aqueous cleavage of the Ti-N bond of Ti(OOH)(OH)2-NHTi(OH)3 (a cluster model of titanium nitride in peroxide) by H3PO4, 3 additional explicit water molecules, 1 M etchant, pathway in which the metal first binds the incoming group / r2SCAN-D4/SMD//B3LYP-D4 (remark: this method missed its lab check; the metal has fewer neighbors than in many solids, so may react far more easily than its film; the metal may hold too few waters; ωB97M-V's barriers on metals are below measured ones; forms with a further bridge, which can be much lower, were left out) / Gibbs free energy of activation ΔG‡ at 25 °C for the greatest climb from the reactants or any previously reached minimum 47.4 kJ mol⁻¹ / decadic logarithm of the Eyring–Polanyi rate per bond in s⁻¹ at 25 °C with etchant at 1 mol dm⁻³ 4.5
O3 on the Ru(0001) surface at a trimethylenemethane precoverage of 2.9 nm⁻², 1.02 nm² cell, tmm: trimethylenemethane / r2SCAN+rVV10//rev-vdW-DF2 (remark: the same calculation in rev-vdW-DF2 missed its lab check on clean surfaces; the program warned about an electronic state; includes a transfer of charge that depends on the cell, and is probably overstated; an adsorbed state may be short-lived; only a state on top of the layer, and a chemisorbed one may have been missed; it may split as it lands) / adsorption energy E_ads (negative = bound) -1.09 eV
the reaction MoOF4* → MoOF3* + F* on Mo(110) precovered with 10.7 H per nm², 1.12 nm² cell / harmonic transition-state theory on RPBE//rev-vdW-DF2 (remark: the saddle is mainly another motion than the bond's breaking; may be too fast, as any rise to the separated fragments isn't counted) / base-10 logarithm of the forward reaction rate constant in s⁻¹ at 200 °C 10.2 / base-10 logarithm of the forward reaction rate constant in s⁻¹ at 300 °C 10.7 / base-10 logarithm of the forward reaction rate constant in s⁻¹ at 400 °C 11.1 / log10 γ (reaction probability per gas-phase collision with the surface, no blocking by the layer, 300 °C) 0.0
reaction Ni(acac)2* → Ni(CH3C(O)CC(CH3)O)(acac)* + H* on Al/Ni-terminated NiAl(110) precovered with 1.8 CH3CH(CH2)CH3 per nm², 1.64 nm² cell, acac: acetylacetonate / harmonic transition-state theory on optB88-vdW//rev-vdW-DF2 (remark: the same calculation in rev-vdW-DF2 missed its lab check on clean surfaces' barriers; may be too fast, as any rise to the separated fragments isn't counted) / base-10 logarithm of the forward reaction rate constant in s⁻¹ at 200 °C -9.5 / base-10 logarithm of the forward reaction rate constant in s⁻¹ at 300 °C -5.9 / base-10 logarithm of the forward reaction rate constant in s⁻¹ at 400 °C -3.4
interfacial Mn replacing Al in the CSL-matched Al3Sc(111)/AlN(000-1) interface with N-terminated wurtzite AlN, solute at the most compressed of the Al sites, 1.16 nm² of interface per solute, matching 4:13 surface unit cells, rotated 13.9°, AlN at 3.2% and 3.2% strain / r²SCAN (remark: not checked against measurements; an idealized interface, with no sites tried inside the AlN) / E_seg vs. substitutional solute in bulk Al3Sc (E_seg < 0: segregation favored) 0.01 eV
reaction Co(tmeda)(C2H5)Cl* → Co(tmeda)Cl* + C2H5* on Co(0001), tmeda: tetramethylethylenediamine / RPBE//rev-vdW-DF2 (remark: this method puts whole depositions too far uphill; a pose with a barely broken bond is lower) / reaction energy relative to isolated adsorbed species, without coadsorbate interactions -0.41 eV
α-gallium mononitride, (In(Ga)–Be(i)) defect complex, charge +2, Cs symmetry, local vibrational mode: the highest of 5, mainly a stretch of N-Be / RPBE at r2SCAN's lattice / mode frequency (harmonic) 896 cm^-1
monoclinic HfO2 (space group P21/c), F on O's site next to Zr on Hf's site, charge -1, on the O site with 3 Hf at 2.04 to 2.14 Å / r²SCAN / q_Bader(O) at 3.2 Å from the defect centre (mean of 2 atoms, lower-valued of 2 distinct sets there) -1.38 e / O QTAIM charge (single atom, 3.2 Å from the defect centre, higher-valued of 2 site types there) -1.30 e / net atomic charge from Bader analysis for one Hf atom 3.2 Å from the center of the defect 2.66 e / net atomic charge from Bader analysis for one O atom 3.3 Å from the center of the defect -1.30 e / net atomic charge from Bader analysis for one O atom 3.5 Å from the center of the defect -1.36 e / net atomic charge from Bader analysis for one Hf atom 3.7 Å from the center of the defect 2.61 e
wet chemical oxidation of the Ge-Se bond in GeSe (cluster model GeH2(OH)-SeGeH3) by aqueous H2O2, 3 more waters included explicitly, 1 mol dm⁻³ etchant, oxidation proceeds stepwise / LC-ωPBE-D3(BJ)/SMD//B3LYP-D4 (remark: this method missed its lab check) / relative Gibbs energy of the pre-reactive complex (25 °C, separated reactants as zero) 21.3 kJ mol⁻¹ / first-TS Gibbs energy measured from the separated reactants, Se-O forms, O-O breaks and 2 H transfers, 25 °C 168.0 kJ mol⁻¹ / Gibbs energy of the first intermediate relative to the separated reactants (with the bond whole after the oxidant has split, 25 °C) -77.5 kJ/mol / TS2 free energy vs. free reactants (2 H transfers, 25 °C) -62.9 kJ mol⁻¹ / Gibbs energy of the second intermediate relative to the separated reactants (with the bond whole after the oxidant has split, 25 °C) -94.4 kJ/mol / Gibbs energy of the third transition state relative to the separated reactants (Ge-O forms, Ge-Se breaks and H transfer, 25 °C) -77.5 kJ/mol
gas-phase dissociation ScEt3 → ScEt2 + C2H5 / B2GP-PLYP-D3(BJ)//ωB97X-D3(BJ) (remark: not checked against measurements) / dissociation energy at 0 K 2.90 eV
the reaction Al(CH3)I* → AlI* + CH3* on Al/Cu-terminated θ-CuAl2(101) / r2SCAN+rVV10//rev-vdW-DF2 (remark: this method puts whole depositions too far uphill) / reaction energy relative to isolated adsorbed species, without coadsorbate interactions 0.06 eV
c-boron nitride, (Mg(B)–H(i)) defect complex, charge -1, spin 1/2, about C3v symmetry, nucleus: Mg with 1 H at 1.67 Å and 4 N at 1.80 to 1.85 Å, part of the defect, 1.67 Å from the atom with the most spin / DD-PBE0 on HSE06 geometries (remark: this charge is never the stable one) / ²⁵Mg NQCC -11.3 MHz / atomic spin population (Voronoi partitioning) 0.016 electrons
corundum (aluminum(III) oxide), Te(O) defect, ground-state configuration in each charge state / DD-r2SCAN (remark: not checked against measurements) / P_min (q = 0), lowest principal value of the elastic dipole tensor Pij (P > 0 for expansion) 34.5 eV / intermediate eigenvalue of the elastic dipole tensor in charge state 0 (positive for lattice expansion) 49.4 eV / largest eigenvalue of the defect force-dipole tensor at charge 0 (positive when the defect expands the lattice) 60.4 eV
NH2 adsorbed on α-quartz SiO2(0001) with 9.7 F per nm², coverage 0.70 per nm², intact / rev-vdW-DF2//r2SCAN+rVV10 (remark: not checked against measurements) / adsorption energy (negative if bound) -0.43 eV
reaction in which HO2⁻ in water oxidizes the silicon–silicon bond of the Si model cluster SiH2(OH)-SiF3, 3 additional explicit waters, etchant concentration 1 mol L⁻¹, via a stepwise oxidation mechanism, not the lowest route located / ωB97M-V/C-PCM//B3LYP-D4 (remark: this method missed its lab check) / Gibbs free energy of activation ΔG‡ at 25 °C for the greatest climb from the reactants or any previously reached minimum 75.1 kJ mol⁻¹
niobium diboride (NbB2) (space group P6/mmm), vacancy-mediated migration of Sc, on the Nb sublattice, in a pair with one Nb vacancy / r²SCAN (remark: this method missed its lab check; the ideal crystal is unstable in this method) / activation energy of diffusion at a fixed vacancy concentration 6.13 eV
magnesium monoxide (MgO) (space group Fm-3m), Ti(Mg) defect, N↑ − N↓ equivalent to 1 μB at q = +1 and 2 μB at q = 0 / r²SCAN (remark: this method missed its lab check) / (+/0) CTL above the VBM 4.22 eV / (+/0) CTL below the CBM 1.47 eV
La-for-Zr substitution in amorphous Cu50Zr50, mean across local environments, one per site / r²SCAN (remark: not checked against measurements; a learned potential made the glass; only 1 site gave a value) / substitution energy relative to bulk La and bulk Zr 0.89 eV
three-step thermal Cu ALD (Cu(acac)2 → O3 → H2) on Cu(111), doses: 10 Pa for 2 s then 100 Pa for 10 s then 100 Pa for 10 s, with 5 s purges, acac: acetylacetonate / a mean-field microkinetic model on optB88-vdW//rev-vdW-DF2 (worse than guessing on published processes) (remark: this model missed its lab check; the precursor already loosens a ligand as it lands; the model has no sink for the precursor's carbon, so any that stays limits growth; saturation is unsure, as dense layers rebuild the surface) / lower limit of the ALD temperature window (scanned from 50 to 400 °C) 50 °C
amorphous indium gallium zinc oxide with an atomic ratio of In:Ga:Zn = 5:1:6, O atom (neighbours Zn at 1.98 Å (which has 5 O), Zn at 2.02 Å (4 O), In at 2.20 Å (6 O), In at 2.33 Å (5 O)), pristine, quenched model 5, 1 eV broadening, energies calibrated against the measured ZnO peak / LAK with a full core hole on r2SCAN geometries (remark: not checked against measurements; a learned potential made the glass) / maximum cross-section σ_max of the 1st of 3 O K-edge absorption peaks 1.25 Mb / σ_abs at O K-edge peak 2 of 3 0.78 Mb / O K-edge NEXAFS cross section at the 3rd of 3 maxima 0.40 Mb
elemental silicon (Si) (space group Fd-3m), Si-site Ni at a full 60° dislocation, Burgers vector 1/2⟨110⟩, line along ⟨110⟩, glide plane (111), core structure: glide set, with a 5/7 ring and its core atoms paired along the line, one defect per 15.4 Å of line / dielectric-dependent r2SCAN hybrid on r2SCAN geometries (remark: the same calculation in r2SCAN missed its lab check) / segregation energy from the bulk (charge state -1) to the dislocation core (charge state 0), Fermi level at mid-gap, sign chosen so that positive means attraction 2.03 eV
bare monoclinic ZrO2(-111), O atom (bonded to O, and to 2 Zr of the surface) of intact adsorbed O3, coverage 0.75 per nm² / PBEsol ΔSCF on r2SCAN+rVV10 geometries (remark: not checked against measurements; less sure, as electrons probably drifted into a level that the hole pulls down) / O 1s core-electron binding energy shift (ΔCEBE) relative to O bound to O in an isolated O3 molecule -4.78 eV
chromium-doped Hf0.5Zr0.5O2 in the polar Pca2_1 phase, Cr on 12.5% of cation sites with compensating V_O on 3.12% of O sites, zero stress, one Hf14Zr14Cr4O62 SQS supercell, coherent switching, oxygen moving across the cation planes, Pbcm pathway / HSE06 on r2SCAN+rVV10 geometries / calculated band gap Eg (at the transition state) 3.68 eV
adsorbed Cl atom on an isolated WS2 monolayer (2H polytype) with both in-plane lattice constants expanded by 4% / HSE (remark: a charge is only barely stable) / q at EF = E_VBM + Eg/2 0.00 e / highest thermodynamically stable charge state 1 e / lower end of the range of stable charges -1 e